Simulation summary

compound	case	functional	remark	result
adsorbate-free monoclinic ZrO2(001)	etch step CF4(g) → CF3 (on 1 O and 1 Zr) + F (on 2 Zr) (CF4 breaking its C-F bond), 1.07 nm² cell	r²SCAN+rVV10	the surface is metastable, as it has a lower form; charges from the smooth valence density	transition-state Bader charge q of the reacting zirconium atom 2.67 e; transition-state Bader charge q of the reacting oxygen atom -1.21 e; transition-state Bader charge q of the reacting carbon atom 2.44 e; transition-state Bader charge q of the reacting fluorine atom -0.69 e
amorphous HfO2 with a surface OH density of 6.7 nm⁻²	reaction O-ZrCl3* + H2O → O-ZrCl2(OH)* + HCl (co-reactant's ligand exchange; following O-H* + ZrCl4 → O-ZrCl3* + HCl; the grafted Zr is bonded to one O and one OH of the surface), 1.19 nm² cell	r²SCAN+rVV10	one patch of a glass that a learned potential made; the saddle may be that of another motion; charges from the smooth valence density	transition-state Bader charge of the reacting zirconium atom 2.55 e; transition-state Bader charge of the reacting chlorine atom -0.32 e; transition-state Bader charge of the reacting oxygen atom -1.33 e; transition-state Bader charge of the reacting hydrogen atom 0.33 e